Ge7S5Se2 in R-3m, No. 166 | HSE06 hybrid DFT | atomic volume: 20 Å³ per atom